Calculated properties

trigonal Ca2ZrSi6 in #164 was studied in r²SCAN, where its magnetization M equals 0.0 Bohr magnetons per atom.
orthorhombic ScB2C in #55 was studied in PBE, where its bulk modulus K equals 193 GPa.
rhombohedral AgBS2 in #146 was studied in HSEsol, where its formation energy from the elements equals -0.3 eV per atom.
Within r²SCAN+rVV10, monoclinic sodium aurate (NaAuO2) in #12 is found to have a mass per unit volume of 8.03 g/cc, a decomposition energy (negative if stable) of 10 meV/atom and an E_coh per atom of 3.58 eV per atom.
triclinic SrDyV2O6 in #2 was studied in r²SCAN+U (remark: 4f moments left out), where its magnetization M equals 0.0 Bohr magnetons per atom.
Within r²SCAN, monoclinic stannous chloride (SnCl2) in #14 is found to have a magnetization M of 0.0 Bohr magnetons per atom.
D023 titanium trialuminide was studied in r²SCAN, where its average volume per atom equals 16 Å³/atom.
rhombohedral Li8MgGe in #166 was studied in PBE, where its average volume per atom equals 18 Å³/atom.